Computed values

crystal  case  theory  remark  stable defect charge at E$_{F}$ − E$_{V}$ = 0, with E$_{V}$ that of a-In$_{3}$GaZn$_{2}$O$_{8}$ [e]  most stable charge state when E$_{F}$ lies at the CBM of a-In$_{3}$GaZn$_{2}$O$_{8}$ [e]
In substituting for Hf near the a-HfO$_{2}$/a-In$_{3}$GaZn$_{2}$O$_{8}$ interface  a-HfO$_{2}$ side, 2.1 Å from interface 1, site with 8 O nearest neighbors  r2SCAN  one site in one model; shallow levels aren't counted  1  -1
O_i near the a-Al$_{2}$O$_{3}$/a-In$_{3}$GaZn$_{2}$O$_{8}$ interface  d = 2.3 Å from interface 1 into the a-Al$_{2}$O$_{3}$, bonded to 2 O (charge +2), bonded to 1 Al, 1 In and 1 Zn (charge -2)  r2SCAN  one site in one model; shallow levels aren't counted; the defect moves or rebonds away from this site; its depth differs with its charge  1  -2